Computed values

[DFT-PBE] orthorhombic Cs5GdS4 (space group P2_12_12, orthorhombic): volume = 45.6 Å³/atom